At the DFT-PBE level, a (010)-oriented slab of cadmium orthostannate (about 10 Å thick, with magnesium in place of the outermost cadmium) shows an electron affinity of 5.3 eV.
At the rSCAN level, a 2D sheet of MoSeTe (space group P6_3mc) (2-layer slab) (remark: doubtful) shows an electron affinity of 3.6 eV.